Calculated properties

Ti2N2O [Cc] (-3.6% biaxial strain in the (001) plane, other dimensions held) was studied in PBE (remark: doubtful: the result may have an error that comes from the set-up or the analysis), where its mean electron mass equals 1.48 m_e.
Sc3AlO6 [#148] was studied in LAK, where its mean electron mass equals 2.60 m_e.
MgHg3S4 [#38] was studied in PBE (remark: doubtful: the gap is so narrow that the bands may be inverted), where its mean electron mass equals 0.04 m_e.
Sr2ZrSnO6 [#87] was studied in PBEsol, where its mean electron mass equals 0.51 m_e.